r²SCAN+rVV10//rev-vdW-DF2 run on loss of one Cl atom from adsorbed SiBrCl to the surface, forming SiBr* and Cl*, on Si-terminated TaSi₂(101̄2) (remark: not checked against measurements) finished: ΔE of reaction with adsorbates at infinite separation = -0.84 eV
B2GP-PLYP-D3(BJ)//ωB97X-D3(BJ) run on splitting of a free RhClBr₂ molecule into neutral RhBr₂ and Cl fragments (remark: not checked against measurements; a ground state's spin is unsure) finished: D_0 = 2.50 eV
r²SCAN on r²SCAN+rVV10 geometries run on bare, unpassivated NiSi(010) (space group No. 62, Pnma setting, b shortest), Ga atom (bonded to 3 C, and to 2 Ni of the surface) of intact adsorbed GaEt3, adsorption density 0.89 nm⁻² (remark: the thin slab distorts; the surface is metastable, as it has a lower form; partly dissociated, with a bond stretched by over 18%; at best metastable, as a reacted form is lower) finished: ground-state partial charge on Ga from Bader analysis = 1.01 e, Bader charge on Ga in the core-hole state, including the charge of the hole = 1.07 e, increase in the adsorbate's Bader electron population with the core hole (an overestimate of the charge transfer) = 0.79
r²SCAN ΔSCF on r²SCAN+rVV10 geometries run on bare β-Si₃N₄ (0001) surface, C atom (in C3H8N; bonded to 2 H, N and C) of the adsorbed product of the step Hf(NEtMe)4 → Hf(NEtMe)3* + NEtMe*, adsorption density 0.67 nm⁻² (remark: not checked against measurements; the surface is metastable, as it has a lower form; the product may have lower forms) finished: XPS chemical shift of C 1s vs. C bonded to 2 H, N and C in Hf(NEtMe)4(g) = 0.02 eV, initial-state part of the C 1s shift (relative to C bonded to 2 H, N and C in gaseous Hf(NEtMe)4) = 1.11 eV, final-state (screening) part of the C 1s shift (relative to C bonded to 2 H, N and C in gaseous Hf(NEtMe)4) = -1.09 eV
r²SCAN+rVV10 run on hydroxylated monoclinic ZrO2(-111), with 4.5 bridging OH per nm², Zr atom (in C9H17N2Zr; bonded to 2 N and 5 C, and to 2 O of the surface) of the adsorbed product of the step O-H* + ZrCp(NMe2)3 → O-Zr(C5H5)(NMe2)2* + HNMe2, coverage 0.75 per nm² (remark: the product may have lower forms) finished: height h above the top non-H atom of the adsorbate-free slab = 1.3 Å
rev-vdW-DF2 run on CH₃C(CH₂)N* on W(110) (remark: this method missed its lab check) finished: formation energy relative to CH₄(g), NH₃(g) and H₂(g) = 0.56 eV
r²SCAN+rVV10 run on amorphous WO₃ with 4.1 OH/nm² (model of the native oxide on W), reaction O-H* + hexyne → O-(hexyne·H)* (hexyne = 3-hexyne), 1.46 nm² supercell (remark: one patch of a glass that a learned potential made) finished: H–C separation at the saddle point for the bond that forms = 1.15 Å, C–O separation at the saddle point for the bond that forms = 2.92 Å, d_TS(O–H) of the bond cleaved in the reaction = 1.81 Å, lower limit of the transition-state imaginary frequency = 71 cm^-1, zero-point correction to the TS energy referenced to the separated reactants = -0.06 eV
HSE06 on r²SCAN geometries run on amorphous InGaZnO4 of low density (4.75 g/cm³), O atom (bonded to 2 In, 1 Ga and 1 Zn; 2.68 Å from the defect) at an O vacancy (charge 0; the missing O was bonded to 1 In, 1 Ga and 2 Zn; nearest metals Zn at 2.1 Å, Ga at 2.2 Å, In at 2.3 Å, Zn at 2.4 Å and Zn at 3.0 Å) (remark: such values missed their lab check; a learned potential made the glass) finished: ¹⁷O NMR quadrupolar coupling parameter C_Q = 3.73 MHz
r²SCAN+rVV10 run on a free-standing (100) film of 2 cation layers cut from cubic (Fm-3m) HfO2, bare, held to its symmetry (remark: not checked against measurements; keeps its phase only while its symmetry is held) finished: ⟨q_Bader⟩ of cations in cation layer 1 (surface layer = 1, average of both faces) = 2.60 e
HSE06 on r²SCAN geometries run on InN (space group P63mc), Bi on N's site at the I1 stacking fault on (0001), charge 0 (remark: not checked against measurements) finished: E_seg at the site nearest the fault plane, negative for binding = -0.129 eV
harmonic transition-state theory on rev-vdW-DF2 run on CH₂OH(ads) → CH₂(ads) + OH(ads) on δ-Ni₂Si(100) with Ni termination, axes b < a < c (remark: this method missed its lab check on barriers) finished: log10 of the rate constant of the forward reaction in s⁻¹ at 200 °C = 8.2, log10 of the rate constant of the forward reaction in s⁻¹ at 300 °C = 9.1, log10 of the rate constant of the forward reaction in s⁻¹ at 400 °C = 9.8, log10(k_rev/s⁻¹) at 300 °C, per site at unit coverages = 2.3
DFT (r2SCAN) run on amorphous indium gallium zinc oxide with an atomic ratio of In:Ga:Zn = 1:1:2, Zn atom (bonded to 4 O; 2.48 Å from the defect) at interstitial H (charge -1; as a hydroxyl; nearest metals Zn at 2.4 Å, Zn at 2.4 Å, Zn at 2.5 Å, Ga at 2.8 Å and In at 3.0 Å) (remark: not checked against measurements; a learned potential made the glass; it may ionize in a larger cell; metals trap two of the electrons, and in HSE06 such forms are almost never as stable as charge +1; without the cell's charged background, about 0.2 eV higher per unit of positive charge; with the core hole its sign may differ) finished: initial-state ΔBE(Zn 1s) vs. the Zn mean in the defect-free film = -0.52 eV, initial-state zinc 1s core-electron binding energy minus that of the same atom without the defect = 0.09 eV
hybrid DFT (HSE06) run on 4H-silicon carbide (space group P6₃mc), point defect Nᵢ, 4H polytype, charge +2, spin 1/2, about Cs symmetry, nucleus: Si with 3 C at 1.83 to 1.86 Å and 1 N at 1.84 Å, 1.84 Å from the atom with the most spin, mean of 2 alike finished: spin density integrated over the atom's Voronoi cell = -0.001 electrons, s-orbital spin population in the atom's PAW sphere = -0.001 electrons, p-orbital spin population in the atom's PAW sphere = -0.004 electrons, d contribution to the site's PAW-sphere spin magnetisation = 0.003 electrons
hybrid DFT (HSE06) run on diamond cubic silicon, point defect H_Si (remark: this method missed its lab check) finished: acceptor ionization energy (0/−) = 0.81 eV, (0/−) CTL below the CBM = 0.33 eV [measured: Si (Fd-3m): defect level below the conduction band 0.6 eV (for H, acceptor (0/-), isolated atomic hydrogen), defect level below the conduction band 0.6 eV (for H, acceptor, H0/H- transition, isolated monatomic hydrogen, approximate, capacitance transient)]
LAK on r²SCAN geometries run on amorphous indium gallium zinc oxide with an atomic ratio of In:Ga:Zn = 1:3:6, O atom (bonded to 4 Zn at 1.91 to 2.02 Å), quenched structure 3, no defects (remark: such values missed their lab check; a learned potential made the glass) finished: ¹⁷O NMR quadrupolar coupling parameter C_Q = -1.73 MHz
scalar-relativistic r²SCAN run on an isolated pair of neutral As and Os atoms, lowest electronic state found, positive if the Os end is positive finished: dipole at 0.35 Å internuclear separation = 1.10 D, dipole at 0.4 Å internuclear separation = -0.87 D, dipole at 0.45 Å internuclear separation = -1.93 D, dipole at 0.5 Å internuclear separation = -3.62 D, dipole at 0.6 Å internuclear separation = -3.54 D, dipole at 0.7 Å internuclear separation = -2.96 D
rev-vdW-DF2 run on solid Fe(C5H4Me)2, molecular crystal, SG P21/c, 4 f.u./primitive cell finished: mass per unit volume = 1.515 g cm⁻³, lattice parameter (unique axis) = 7.394 Å
DFT (r2SCAN) run on tantalum nitride (space group P6̄m2), interstitial Cu (Cuᵢ) diffusion finished: Q_Bader(Cu), lowest-energy state = -0.22 e, magnetic moment of Cu in the lowest-energy state = 0.0 Bohr magnetons, ground-state relaxation volume = 13.8 Å3, nearest copper-nitrogen separation in the lowest-energy state = 1.86 Å, nearest copper-tantalum separation in the lowest-energy state = 2.36 Å
DFT (r2SCAN) run on 3C-SiC (F-43m) with P on 1.56% of the Si sites (7.6×10²⁰ cm⁻³), periodic array of neutral dopants, at the undoped r2SCAN lattice, site symmetry -43m (remark: not checked against measurements) finished: average P nearest-neighbor distance = 1.825 Å, displacement of the P atom from its ideal lattice site = 0.00 Å, mean NN distance d_NN of the replaced atom (undoped host) = 1.887 Å
r²SCAN+rVV10 run on PbF₂(111) in the β phase, top Pb atom (originally bonded to 7 F) carrying 1 hfac (the surface has 1 F fewer), 1.35 nm² surface cell finished: Bader charge of the Pb atom = 1.61 e, sum of the Bader charges of the ligands = -0.90 e, outward displacement of the Pb atom = -0.06 Å, d_min(Pb–surface) = 2.41 Å, number of bonds anchoring the lead atom to the surface that remain = 6
RPBE//rev-vdW-DF2 run on Mo(CH₂CHCHCH₂)₃* → Mo(CH₂CHCHCH₂)₂* + CH₂CHCHCH₂* on Mo(110) (remark: the barrier may be far too high, as the path may not begin at the reactant's lowest pose; no saddle, as the path falls straight to the products) finished: energy barrier of the proposed pathway from the adsorbed reactant = 0.89 eV, top of the proposed energy profile, with the gas-phase reactant as the zero of energy = -2.07 eV
optB88-vdW on rev-vdW-DF2 geometries run on unmodified TiN (100) surface, ordered monolayer of the phosphonic acid C12H27O3P (R-PO(OH)2 → RPO3H* + ½ H2, R = dodecyl) (remark: this kind of calculation missed its lab check) finished: optimal packing density among 3.2, 3.74 and 4.48 (lowest energy per molecule) = 4.48 molecules/nm²
HSE06 on r²SCAN geometries run on non-crystalline In-Zn oxide of metal composition In:Zn = 2:1, O atom (bonded to 2 In and 2 Zn; 3.97 Å from the defect) at interstitial H (charge -1; as H on metal; nearest metals Zn at 1.6 Å, In at 2.1 Å, In at 3.1 Å, In at 3.6 Å and Zn at 3.6 Å) (remark: such values missed their lab check; a learned potential made the glass; usually not the lowest form at this charge) finished: ¹⁷O NMR quadrupolar coupling parameter C_Q = 2.86 MHz
optB88-vdW//r²SCAN+rVV10 run on Ru (0001), bare, reaction Hf(NEtMe)4 → C12H31HfN4* + H* (by C-H scission; Hf(NEtMe)4 = tetrakis(ethylmethylamido)hafnium) at a full inhibitor layer of acetylacetone (enol) (bound by Hacac → C5H7O2* + ½ H2; 2.5 per nm²), less one molecule per cell,, 1.57 nm² supercell (remark: not checked against measurements; a product has no bond to the surface, and might desorb) finished: reaction energy from the separated reactants to the adsorbed products = -0.92 eV
ωB97M-V//ωB97X-D3(BJ) run on bond cleavage in isolated PtO(OH)⁻ giving PtO⁻ + OH (remark: not checked against measurements) finished: energy of dissociation at 0 K = 4.14 eV
r²SCAN+rVV10 run on wurtzite Al0.83Sc0.17N with Ga on 50% of the cation sites, stress-free, one quasi-random Ga24Al16Sc8N48 cell, uniform polarization reversal through the layered hexagonal structure (remark: this method missed its lab check; real films switch at far lower fields) finished: homogeneous-switching coercive field from the path's steepest slope, forward = 30.0 MV/cm, intrinsic E_c from the steepest slope of the path (backward) = 30.0 MV/cm
hybrid DFT (HSE06) run on wurtzite AlN (space group P63mc), Pt on Al's site, in its lowest form at each charge (remark: not checked against measurements) finished: formation energy change ΔE_form of the defect in charge state 0 for a -1.5% hydrostatic change in cell volume = 154 meV, formation energy change ΔE_form of the defect in charge state 0 for a +1.5% hydrostatic change in cell volume = -149 meV, strain-induced shift in formation energy under -2% in-plane biaxial strain on (001), charge state q = 0 = 222 meV, strain-induced shift in formation energy under +2% in-plane biaxial strain on (001), charge state q = 0 = -246 meV, formation energy at -1% strain under [100] uniaxial stress relative to the unstrained crystal, charge state 0, energetically most favourable orientation = 40 meV, formation energy at +1% strain under [100] uniaxial stress relative to the unstrained crystal, charge state 0, energetically most favourable orientation = -44 meV
DFT-PBEsol run on wurtzite AlN co-doped with Mg (25% of cation sites) and Ta (12.5% of cation sites), (0001) film, ε_xx = ε_yy = -2%, single SQS cell (Al₃₀Mg₁₂Ta₆N₄₈) (remark: not checked against measurements) finished: lattice constant a = 3.162 Å, unit-cell dimension along the c axis = 5.149 Å
r²SCAN+rVV10 run on bare Rh(111), reaction H2O → OH* + H* (dissociative adsorption), 0.99 nm² cell (remark: r2SCAN+rVV10's magnetism here may be an artefact) finished: Bader atomic charge Q(O) of the reacting atom in the transition-state structure = -0.99 e, Bader atomic charge Q(H) of the reacting atom in the transition-state structure = 0.12 e
scalar-relativistic r²SCAN run on isolated neutral Cl–Xe diatomic system, pair potential normalized to the Coulomb repulsion of the bare nuclei, lowest electronic state obtained (remark: not checked against measurements) finished: screening function at an interatomic distance of 0.6 Å = 0.0440, screening function at an interatomic distance of 0.7 Å = 0.0310, screening function at an interatomic distance of 0.8 Å = 0.0228, screening function at an interatomic distance of 0.9 Å = 0.0173, screening function at an interatomic distance of 1 Å = 0.0133, screening function at an interatomic distance of 1.1 Å = 0.0102
DFT (LDA) run on La-doped wurtzite Al₀.₆₇Sc₀.₃₃N with La on 16.7% of cation sites, cell and ions relaxed to zero stress, one Al₂₄Sc₁₆La₈N₄₈ SQS cell, single ferroelectric domain (remark: not checked against measurements) finished: C11 = 204 GPa, C12 = 130 GPa, C13 = 118 GPa, C33 = 186 GPa, C44 = 70 GPa
r²SCAN on r²SCAN+rVV10 geometries run on amorphous Si4O5N2, one Ar atom, at one cell's lowest site, centred 2.85 Å from the nearest atom of the undisturbed glass, closest contact Ar to O 2.94 Å (remark: not checked against measurements; a learned potential made the glass) finished: gas insertion energy E_ins (w.r.t. the free gas, negative for binding) = 0.15 eV